Calculated properties

* bare amorphous InGaZnO4, surface O atom (bonded to Ga, and to C of the adsorbate; 0.3 Å below the adsorbate-free surface's top heavy atom) beside reacted CF2 (split into CF (on Ga and O) and F (on Ga and Zn)), coverage 0.86 per nm²: r²SCAN on r²SCAN+rVV10 geometries (remark: one small patch, and a learned potential made the glass; other products may be lower) ground-state Bader charge of O -1.18 e
* CH₃C* → CH₂C* + H* on the Si-terminated NiSi₂(111) surface: harmonic transition-state theory on RPBE//rev-vdW-DF2 base-10 logarithm of the forward reaction rate constant in s⁻¹ at 200 °C 3.0, base-10 logarithm of the forward reaction rate constant in s⁻¹ at 300 °C 4.8, base-10 logarithm of the forward reaction rate constant in s⁻¹ at 400 °C 6.0, base-10 logarithm of the per-site reverse rate constant in s⁻¹ at 300 °C and unit coverages 4.9